Calculated properties

formula	symmetry	case	theory	remark	electron band mass [m_0]
Ga3AlO6	Cm	+2.25% [100]/[010] shear strain	PBE+D3	-	0.27
CdPb2Te3	P-3m1	-	r²SCAN	-	0.18
Sr2TiSnO6	I4/m	on the lattice of Sr2ZrSnO6	GGA-PBE	-	0.50
PbGeSi2O8	C2/m	-	LDA	-	0.26
NaBiS2	I41/amd	(001) biaxial strain, ε = +1%	rVV10	-	0.15
CdSnO3	C2/m	-	LDA	-	0.14
Al2AsSb	P3m1	uniaxial strain ∥ [0001]: -1%	PBE+D3(BJ)	-	0.11
In2NCl	R3m	-	PBE+D3(BJ)	-	0.36
PbSiC2	P-4m2	-	GGA-PBE	doubtful	0.16
CuAu-ordered Ga2PAs	-	+1.6% biaxial strain in (001), no Poisson relaxation	PBE+D3	-	0.04
BaSrTi2O6	Cm	+3.6% [100]/[010] shear strain	GGA-PBE	-	0.79
TaVO5	Pmn21	lattice fixed to that of TaNbO5	GGA-PBEsol	doubtful	6.67
Li2NbBiO6	R3	-1.6% uniaxial strain along [1-100]	GGA-PBEsol	-	0.61
Cd4ZnTe5	Imm2	(001) biaxial strain, ε = -1.5%	optB88-vdW	-	0.05
YScTa2O8	P2	uniaxial strain ∥ [100]: +1.5%	GGA-PBEsol	-	2.03
ZrTiO4	P-4m2	-	GGA-PBEsol	doubtful	0.99
YScTaNbO8	P2	uniaxial strain ∥ [001]: -3.6%	LAK	-	2.19
Ba2ZrTiO6	P4/mmm	(001) biaxial strain, ε = -2.25%	GGA-PBE	-	0.61
MoS3	-	sheet	GLLB-SC	-	1.02
CdZn5O6	Cm	uniaxial strain ∥ [100]: -2%	GGA-PBE	-	0.10
SnGeSb4S8	P1	-	GGA-PBE	doubtful	0.41
TiSi2O6	C2	uniaxial strain ∥ [010]: +2%	GGA-PBEsol	doubtful	4.77
Sr2ScNbO6	P4/mmm	-	GGA-PBE	-	0.43
Sc2O3	R3m	uniaxial strain ∥ [11-20]: +2.4%	GGA-PBE	doubtful	0.91